Simulation summary

With HSE06 hybrid DFT, we obtain for a vanadium substitutional on silicon adjacent to interstitial carbon in 4H-SiC (4H polytype, charge +1, spin 1, on the quasi-cubic site of Si, about C3v symmetry, nucleus: C with 1 C at 1.32 Å and 1 V at 1.75 Å, part of the defect, 1.75 Å from the atom with the most spin) (remark: the ground state is unsure) a principal ¹³C hyperfine value (smallest in size) of 4.78 MHz, a principal ¹³C hyperfine value (middle in size) of 4.78 MHz, a principal ¹³C hyperfine value (largest in size) of -15.7 MHz and a core-polarization part of the isotropic ¹³C hyperfine coupling of -19.4 MHz.